crystal, symmetry, method, hole effective mass (harmonic mean over directions) [m₀]
rhombohedral GaInSSe2, "R3m, No. 160", r2SCAN, 0.549